DFT results

At the HSE06 level, B1 PbSe (under uniaxial strain of +2.4% in the [001] direction) shows a computed energy band gap of 0.78 eV. In experiments on unstrained PbSe (halite, Fm-3m), the band gap is 0.26 eV (298 K).
According to PBEsol, MoCoCu2 (P4mm, #99) (fixed TiCoCu2 cell) has an avg. NN distance rNN of 2.447 Å and a mean distance d_avg of the 14 nearest atoms from the Mo site of 2.697 Å.